Simulation summary

| formula | case | functional | remark | result |
|---|---|---|---|---|
| baddeleyite-type HfO$_{2}$ | Sr–C complex (Sr$_{Hf}$–C$_{O}$), charge -2, on the O site with 3 Hf at 2.04 to 2.14 Å, atom: C with 1 O at 1.61 Å, 3 Hf at 2.08 to 2.39 Å and 1 Sr at 2.63 Å, part of the defect | DFT (r2SCAN) | - | net Bader charge on C in the ground state -1.04 e |
| amorphous InGaZnO$_{4}$ surface with OH at an areal density of 6.9 nm⁻² | C atom (in C6H15O3Ti; bonded to 3 H and C; one of 4 alike) of the adsorbed product of the step O-Ti(OiPr)3* + H2O → O-Ti(OH)(OiPr)2* + iPrOH (earlier: Ti(OiPr)4 binds at O-H and loses OiPr as iPrOH), areal coverage of 0.86 per square nanometer | r2SCAN on r2SCAN+rVV10 geometries | one small patch, and a learned potential made the glass; the surface is metastable, as it has a lower form; the product may have lower forms | net Bader charge of the carbon atom in the ground state -0.02 e; C Bader charge (core-hole state, incl. hole charge) -1.11 e; Bader electron gain ΔN of the adsorbate in response to core ionization (overestimates the transferred charge) 0.15; spread of initial-state C 1s binding-energy shifts over like sites (maximum minus minimum) 0.16 eV |
| α-cristobalite SiO2(101) with 2.4 OSiMe3 and 2.4 OH per nm² | C atom (in a molecule with no bond to the surface; bonded to 3 F and C) of intact adsorbed CF3COOH, coverage 0.61 per nm² | r2SCAN on r2SCAN+rVV10 geometries | one of several forms of this termination; at best metastable, as a reacted form is lower | net Bader charge of the carbon atom in the ground state 1.90 e; C Bader charge (core-hole state, incl. hole charge) 0.95 e; Bader electron gain ΔN of the adsorbate in response to core ionization (overestimates the transferred charge) 0.07 |
| bare Si0.5Ge0.5(100), with buckled dimers (p(2×2)) | C atom (in CH3In; bonded to 3 H and In) of reacted InMe3 (split into CH3In (on Ge and Si), CH3 (on Ge) and CH3 (on Si)), coverage 0.82 per nm² | r2SCAN on r2SCAN+rVV10 geometries | one random arrangement of the alloy; other products may be lower | net Bader charge of the carbon atom in the ground state -0.37 e; C Bader charge (core-hole state, incl. hole charge) -1.23 e; Bader electron gain ΔN of the adsorbate in response to core ionization (overestimates the transferred charge) 0.48 |